First-principles data

* C interstitial at the asymmetric Σ27 (1 -4 1)/(-11 -4 5) grain boundary in fcc Ir (35.4° misorientation), stability rank 18 (of 148 sites, from the most stable down) by ML interatomic potential, 1.06 solute atoms per nm² of area: PBEsol + spin-orbit coupling + Landauer transport (remark: the same calculation in r2SCAN missed its lab check on pure metals' clean boundaries) solute-induced increase in specific grain boundary resistance 0.008 fΩ m², RA 0.657 fΩ m², mean electron reflection probability for incidence from the (1 -4 1) grain 56.1 %, mean electron reflection probability for incidence from the (-11 -4 5) grain 55.8 %, area-normalized Landauer conductance 0.8515 ×10¹⁵ S/m²